First-principles data

r2SCAN meta-GGA predicts that TaW3S5Te3 (space group P3m1) has an average DOS within approximately ±0.4 eV of the Fermi level of 0.208 states/eV per atom.
rev-vdW-DF2 gives In2BN2Sb (space group P3m1) an average DOS within approximately ±0.4 eV of the Fermi level of 0.139 states/eV per atom.